Simulation summary

With r²SCAN, we obtain for an O atom (bonded to 3 In; 3.28 Å from the defect) at an O vacancy holding one H (charge -1; as H on metal; the missing O was bonded to 2 In and 1 Ga; nearest metals Ga at 1.7 Å, In at 2.6 Å, Ga at 3.2 Å, Zn at 3.3 Å and In at 3.5 Å) in amorphous InGaZnO4 with a low mass density of 4.75 g cm⁻³ (remark: not checked against measurements; a learned potential made the glass; it may ionize in a larger cell; metals trap two of the electrons, and in HSE06 such forms are almost never as stable as charge +1; without the cell's charged background, about 0.2 eV higher per unit of positive charge; with the core hole its sign may differ) an initial-state O 1s binding-energy shift (relative to its element's mean in the defect-free film) of -0.18 eV and an initial-state O 1s binding-energy shift (relative to the same atom without the defect) of 0.11 eV.